Computed values

Compound, Space group, Functional, Result
tetragonal NaGdTiO4 (sodium gadolinium titanium oxide), "P4/nmm, #129", r2SCAN meta-GGA, elastic constant (C11) 224 GPa; elastic constant (C12) 53.5 GPa; elastic constant (C13) 102 GPa; elastic constant (C33) 166 GPa; elastic constant (C44) 53.0 GPa; elastic constant (C66) 74.2 GPa
tetragonal intermetallic Sc2CoNi, "P4/mmm, #123", r2SCAN with spin–orbit coupling, spin magnetisation 0.14 T